Simulation summary

alpha-aluminum(III) oxide (space group R-3c, no. 167), Se incorporated on the O sublattice, charge state q = 0
functional: r²SCAN
Se-Al bond length (2 nearest Al atoms): 2.14 Å
Se–Al bond-stretching stiffness for each of the 2 Al atoms closest to Se: 18.3 eV/Å²
Se–Al distance (3rd to 4th nearest Al atoms): 2.24 Å
Se–Al bond-stretching force constant k (3rd–4th closest Al atoms): 12.3 eV/Å²